Calculated properties

- monoclinic hafnia [#14], Mo in an interstitial position, q = -1, S = 1/2, approximately C1 symmetry: PBEsol on HSE06 geometries net spin on all the Hf atoms 0.01 electrons, net spin on all the Mo atoms 0.76 electrons, net spin on all the O atoms 0.23 electrons
- amorphous InGaZnO4 of low density (4.75 g/cm³), O atom (bonded to 1 In, 1 Ga and 1 Zn at 1.88 to 2.07 Å), defect-free, quenched sample 8: r2SCAN with semicore states (remark: such values missed their lab check; a learned potential made the glass) quadrupole coupling C_Q of ¹⁷O 5.37 MHz
- MoCl5 on θ = 0.25 ML O (fcc hollows, 2×2) on Ir(111), adsorbed without dissociation, 0.98/nm²: rev-vdW-DF2 (remark: not checked against measurements; at best metastable, as a reacted form is lower in r2SCAN+rVV10; a bond of the surface opens) adsorption energy (negative if bound) -3.03 eV
- gaseous RuCpI(CO)2: PBE0-D3(BJ) dipole moment 5.81 D, HOMO energy -6.22 eV, calculated HOMO-LUMO gap 4.38 eV, zero-point energy 271.3 kJ/mol, standard entropy at 298 K 447 J/(mol K), harmonic wavenumber of the strongest infrared band 2105 cm-1
- beta-silicon nitride [#176], C–O defect pair (C_N–O_N), q = 0, sites: N (3 Si at 1.73–1.74 Å) and N (3 Si at 1.73 Å): DFT-r2SCAN Bader charge of Si (one atom 1.1 Å from the defect's centre) 3.00 e, Bader charge of Si (one atom 2.0 Å from the defect's centre) 3.09 e, Bader charge of N (mean over 2 atoms 2.5 Å from the defect's centre) -2.32 e, Bader charge of Si (mean over 2 atoms 2.7 Å from the defect's centre) 3.02 e, Bader charge of Si (one atom 3.1 Å from the defect's centre) 3.10 e, Bader charge of N (one atom 3.2 Å from the defect's centre) -2.31 e
- Ni substituting for Si at the coincidence interface of Si-terminated NiSi2(111) with Ti-terminated TiN(111), antisite coverage of 1 per 0.88 nm², lattice matching 7:12 (surface cells), θ = 10.9°, ε(TiN) = -2.8%, -2.8%: DFT-PBEsol (remark: not checked against measurements; an idealized interface, with no sites tried inside the TiN) segregation energy from a substitutional site in bulk NiSi2 (negative if bound) (most stable site) 0.25 eV
- α-quartz SiO2(0001) with 9.7 F per nm², etch step (*O)SiF3 + CF2(g) → SiF3-CF2-*O (CF2 inserting into the Si-O back bond; once the site has reacted with 1 HF), 1.44 nm² cell: r2SCAN+rVV10 (remark: charges from the smooth valence density) Bader charge of the reacting O atom at the transition state -1.40 e, Bader charge of the reacting Si atom at the transition state 3.24 e, Bader charge of the reacting C atom at the transition state 1.16 e
- germanium, substitutional Mn atom, spin magnetic moments of 4 and 5 μB in charge states -1 and -2, respectively: HSE06 + one-dimensional multiphonon theory (remark: other routes probably dominate; such values missed their lab check badly, and real capture can be far faster) direct multiphonon capture cross-section at 300 K (electron capture at charge -1) 1e-23 cm², direct multiphonon capture cross-section at 450 K (electron capture at charge -1) 5.3e-22 cm², direct multiphonon capture coefficient at 300 K (electron capture at charge -1) 2.6e-16 cm³/s, activation energy of the capture cross-section near 300 K (electron capture at charge -1) 0.28 eV
- the gas-phase reaction Bi(OEt)3 → BiH(OEt)2 + MeCHO: transition-state theory on PBE0-D3(BJ) (remark: not checked against measurements) log10 of the high-pressure rate constant in s⁻¹ (200 °C) -3.6, log10 of the high-pressure rate constant in s⁻¹ (300 °C) -0.7, log10 of the high-pressure rate constant in s⁻¹ (400 °C) 1.4
- clean (0001) facet of Ru, (benzene)(1,3-cyclohexadiene)ruthenium adsorbed on a full inhibitor layer of (dimethylamino)trimethylsilane (bound by SiMe3(NMe2) → SiC5H14N* + ½ H2; 1.9 per nm²), less one molecule per cell,, A = 1.57 nm² per cell: rev-vdW-DF2//r2SCAN+rVV10 (remark: not checked against measurements) molecular adsorption energy (negative if bound) -1.58 eV
- HCp adsorbed on the rhodium (211) surface: r2SCAN+rVV10//rev-vdW-DF2 (remark: the same calculation in rev-vdW-DF2 missed its lab check on binding energies; the slab's lower magnetic state isn't used) harmonic free energy of adsorption at 10 Pa (200 °C) -1.76 eV, harmonic free energy of adsorption at 10 Pa (300 °C) -1.49 eV, harmonic free energy of adsorption at 10 Pa (400 °C) -1.21 eV
- Chevrel-phase Mo6LuSe8, at the r2SCAN equilibrium geometry: DFT-HSE06 product ρλ of resistivity and mean free path (constant mean free path, along a) 98.3 ×10⁻¹⁶ Ω m², product ρλ of resistivity and mean free path (constant mean free path, along c) 25.8 ×10⁻¹⁶ Ω m², product ρλ of resistivity and mean free path (constant mean free path, from the conductivity's mean over directions) 50.8 ×10⁻¹⁶ Ω m²
- isolated neutral As–Pt atom pair, spin treatment: unrestricted, state: lowest found: scalar-relativistic r2SCAN net number of unpaired spins (0.8 Å apart) 1, net number of unpaired spins (0.9 Å apart) 1, net number of unpaired spins (1 Å apart) 3, net number of unpaired spins (1.1 Å apart) 3, net number of unpaired spins (1.2 Å apart) 1, net number of unpaired spins (1.3 Å apart) 1
- 3C-silicon carbide [#216], C-site H, neutral, off-center H, 1 unpaired electron, defect concentration 1×10²⁰ cm⁻³: HSE06 (partly with r2SCAN force constants) + T-matrix and Boltzmann transport (remark: the same calculation in r2SCAN missed its lab check; leaves out scattering by the defect's spin or reorientation; may not be converged in the phonon mesh; from a small supercell, whose images affect the defect strongly) reduction of the lattice thermal conductivity at 300 K 66 %, added thermal resistivity at 300 K 3.6 m K/kW
- nickel disilicide, (221) surface plane, structure: fluorite (C1), reconstruction: none, vicinal to: (111), terrace termination: full Si-Ni-Si layer, edge termination: lowest in PBEsol energy at mid-range μ, least coordinated atom: Ni (CN 6), composition: stoichiometric: r2SCAN+rVV10 on rescaled PBEsol geometries (remark: not checked against measurements) surface energy 1.44 J/m2
- the gas-phase reaction Hf(N(CH3)2)3Cp + cyclo[CH2SiH2CH2SiH2] → Hf(CH2SiH2CH2SiH2N(CH3)2)(N(CH3)2)2Cp, second reactant: a molecular model of a carbosilane ring of two Si; surface modeled: a low-k organosilicate: ωB97X-D3(BJ) reaction entropy at 298 K and 1 bar -187.0 J/(mol K), zero-point contribution to the reaction enthalpy 8.7 kJ/mol